crystal; system; method; remark; energy relative to 2 perovskite BaSnO3 + 1 rock-salt BaO [meV per formula unit]
Ruddlesden-Popper Ba3Sn2O7; stress-free; r2SCAN+rVV10; not checked against measurements; -454.3